Calculated properties

When the reaction Co(CO)3(NO) → Co(CO)2(NO)* + CO (neutral ligand's displacement) on hydroxylated (101) surface of α-cristobalite SiO2, 4.9 OH nm⁻², all single silanols (surface supercell of 1.63 nm²) is calculated with transition-state theory on RPBE//r²SCAN+rVV10 (remark: not checked against measurements), the log₁₀ of the rate of crossing the barrier from the gas, per free site, in s⁻¹, at p = 1 Torr and T = 100 °C is -22.1, the log₁₀ of the rate of crossing the barrier from the gas, per free site, in s⁻¹, at p = 1 Torr and T = 200 °C is -17.1, the log₁₀ of the rate of crossing the barrier from the gas, per free site, in s⁻¹, at p = 1 Torr and T = 300 °C is -13.8 and the log₁₀ of the rate of crossing the barrier from the gas, per free site, in s⁻¹, at p = 1 Torr and T = 400 °C is -11.4.